DFT results

We ran r²SCAN molecular dynamics on the recoil ejection of F from the surface of initially bare W(110), then modified (added F: 14.2 per nm²) (kick along the outward normal to the F atom, which has 2 F-W bonds to the surface and is outermost, 0.85 nm² cell at 0 K, one trajectory after a recoil of 5.66 eV) and found that its force pulling the F back (at 7.38 fs) is 3.32 eV/Å, its force pulling the F back (at 16.2 fs) is 2.67 eV/Å, its force pulling the F back (at 25.38 fs) is 1.82 eV/Å, its force pulling the F back (at 39.2 fs) is 0.75 eV/Å and its force pulling the F back (at 55.61 fs) is 0.38 eV/Å. We ran r²SCAN molecular dynamics on the recoil ejection of F from the surface of GaN(101̄0) with F on all top-layer Ga sites and H on all top-layer N sites, one atom per site (0.99 nm² slab at 0 K, outermost F with 1 bond to substrate Ga, launched at 6.153 eV along the outward normal, single run) and found that its force pulling the F back (at 7.09 fs) is 3.44 eV/Å, its force pulling the F back (at 15.47 fs) is 2.86 eV/Å, its force pulling the F back (at 24.47 fs) is 2.10 eV/Å, its force pulling the F back (at 37.97 fs) is 0.97 eV/Å, its force pulling the F back (at 52.97 fs) is 0.52 eV/Å and its force pulling the F back (at 69.47 fs) is 0.27 eV/Å. We ran r²SCAN molecular dynamics on the recoil ejection of F from the surface of AlN(0001), with NH2 on three in four of the top Al atoms and NH3 on the rest, then modified (NH2 replaced by F: 1.0 per nm²) (PKA: F with 1 F–Al bond to the surface, depth from topmost atom: 0.80 Å, E_PKA = 9.106 eV, direction: outward normal, cell: 1.00 nm², temperature: 0 K, one trajectory) and found that its force pulling the F back (at 47.51 fs) is 0.82 eV/Å and its force pulling the F back (at 54.99 fs) is 0.49 eV/Å.